bare TiN(100) compared with a-Si3N4 terminated by 4.3 NH2 and 4.3 NH groups per nm², initial uptake of bis(cyclopentadienyl)ruthenium after the inhibitor butanal (100 Pa; a full layer wherever it stays), partial pressure of the precursor: 10 Pa / transition-state theory on rev-vdW-DF2//r²SCAN+rVV10 (no better than guessing on published processes) (remark: this method missed its lab check on sticking probabilities; first steps on ideal surfaces, not a film's selectivity; one patch of a glass that a learned potential made; the limits are for a further step that takes 1 s or no time; the slab has a lower form; this approach missed its lab check on selectivity; uptake on TiN(100) is rough) / lower limit of log10 of the uptake rate on TiN(100) over that on Si3N4 (150 °C): -27.6 / lower limit of log10 of the uptake rate on TiN(100) over that on Si3N4 (250 °C): -24.6 / lower limit of log10 of the uptake rate on TiN(100) over that on Si3N4 (350 °C): -22.5 / upper limit of log10 of the uptake rate on TiN(100) over that on Si3N4 (150 °C): -15.4 / upper limit of log10 of the uptake rate on TiN(100) over that on Si3N4 (250 °C): -12.3 / upper limit of log10 of the uptake rate on TiN(100) over that on Si3N4 (350 °C): -10.1